First-principles data

## Bi₂La₃Sb₃Zr (P6₃/mcm)
r²SCAN+rVV10, from the Fermi surface results
mean plasma frequency: 3.02 eV